DFT (PBEsol) predicts that cubic Zn$_3$CdS$_4$ (P$\bar{4}$3m, no. 215) has an isotropic shear modulus μ (Hill approximation) of 28.95 GPa, an aggregate Young's modulus Y (VRH) of 76.83 GPa, a C$_{11}$ of 98.12 GPa, a C$_{12}$ of 62.02 GPa and a C$_{44}$ of 39.72 GPa.

PET-OMat-S (machine-learned potential) predicts that tetragonal TaInBa$_2$O$_6$ (P4/mmm, no. 123) has an isotropic shear modulus μ (Hill approximation) of 78.18 GPa, an aggregate Young's modulus Y (VRH) of 196.2 GPa, a C$_{11}$ of 270.6 GPa, a C$_{12}$ of 88.00 GPa, a C$_{13}$ of 76.61 GPa and a C$_{33}$ of 194.4 GPa.

MACE-MPA-0 (machine-learned potential) predicts that ScAlO3 (C2/m) has an isotropic shear modulus μ (Hill approximation) of 80.96 GPa, an aggregate Young's modulus Y (VRH) of 207.9 GPa, a Poisson's ratio from the Hill-averaged bulk and shear moduli of 0.284, a longitudinal sound velocity v$_l$ (polycrystalline) of 8.821 km s⁻¹, a polycrystalline transverse sound velocity of 4.847 km s⁻¹ and a θ$_D$ from elastic constants of 711.5 K. In experiments on ScAlO3 (Pnma), the longitudinal speed of sound is 9.25 km/s (polycrystal, bulk density 4.15 g/cm3) and the transverse speed of sound is 4.86 km/s (polycrystal, bulk density 4.15 g/cm3). In experiments on ScAlO3 (perovskite, Pnma), the shear modulus is 140 GPa (isotropic aggregate value).

Stillinger-Weber (force field) predicts that Hg5S4Se (R3m) has an isotropic shear modulus μ (Hill approximation) of 22.97 GPa, an aggregate Young's modulus Y (VRH) of 61.64 GPa, a C$_{11}$ of 97.44 GPa, a C$_{12}$ of 51.05 GPa, a C$_{13}$ of 46.14 GPa and a C$_{33}$ of 101.7 GPa.

SevenNet-0 (machine-learned potential) gives orthorhombic Mn$_2$LiInO$_4$ (Pmm2, no. 25) an isotropic shear modulus μ (Hill approximation) of 52.01 GPa, an aggregate Young's modulus Y (VRH) of 136.2 GPa, a Poisson's ratio from the Hill-averaged bulk and shear moduli of 0.309, a longitudinal sound velocity v$_l$ (polycrystalline) of 5.887 km s⁻¹, a polycrystalline transverse sound velocity of 3.093 km s⁻¹ and a θ$_D$ from elastic constants of 459.1 K.

DFT (LDA) gives SnCdSeTe (P4/nmm) an isotropic shear modulus μ (Hill approximation) of 28.39 GPa, an aggregate Young's modulus Y (VRH) of 73.59 GPa and a Poisson's ratio from the Hill-averaged bulk and shear moduli of 0.296.

MACE-MPA-0+D3(BJ) (machine-learned potential) predicts that HfZr2SnO8 (C222) has an isotropic shear modulus μ (Hill approximation) of 31.93 GPa, an aggregate Young's modulus Y (VRH) of 89.79 GPa, a Poisson's ratio from the Hill-averaged bulk and shear moduli of 0.406, a longitudinal sound velocity v$_l$ (polycrystalline) of 5.877 km s⁻¹, a polycrystalline transverse sound velocity of 2.339 km s⁻¹ and a θ$_D$ from elastic constants of 324.2 K.

MACE-MPA-0 (machine-learned potential) predicts that trigonal In$_2$CuAg (P3m1, no. 156) has an isotropic shear modulus μ (Hill approximation) of 7.58 GPa, an aggregate Young's modulus Y (VRH) of 21.78 GPa, a C$_{11}$ of 64.38 GPa, a C$_{12}$ of 52.05 GPa, a C$_{13}$ of 50.96 GPa and a C$_{33}$ of 84.73 GPa.

SevenNet-0 (machine-learned potential) predicts that zinc blende SiGe has an isotropic shear modulus μ (Hill approximation) of 31.46 GPa, an aggregate Young's modulus Y (VRH) of 83.07 GPa, a C$_{11}$ of 114.2 GPa, a C$_{12}$ of 58.30 GPa and a C$_{44}$ of 34.03 GPa.

PET-OMat-S (machine-learned potential) gives rhombohedral Ga$_3$In$_4$Sb$_6$As (R3m, no. 160) an isotropic shear modulus μ (Hill approximation) of 21.46 GPa, an aggregate Young's modulus Y (VRH) of 54.67 GPa, a C$_{11}$ of 72.27 GPa, a C$_{12}$ of 26.86 GPa, a C$_{13}$ of 20.75 GPa and a C$_{33}$ of 81.77 GPa.

PET-OMat-S (machine-learned potential) gives tetragonal Sn$_2$CuAgNi$_4$ (P4/mmm, no. 123) an isotropic shear modulus μ (Hill approximation) of 29.11 GPa, an aggregate Young's modulus Y (VRH) of 81.71 GPa, a C$_{11}$ of 217.1 GPa, a C$_{12}$ of 67.44 GPa, a C$_{13}$ of 138.9 GPa and a C$_{33}$ of 144.9 GPa.

EAM (force field) gives tetragonal CuNi$_2$Co (I$\bar{4}$m2, no. 119) an isotropic shear modulus μ (Hill approximation) of 75.26 GPa, an aggregate Young's modulus Y (VRH) of 196.4 GPa, a C$_{11}$ of 224.0 GPa, a C$_{12}$ of 140.9 GPa, a C$_{13}$ of 139.8 GPa and a C$_{33}$ of 222.3 GPa.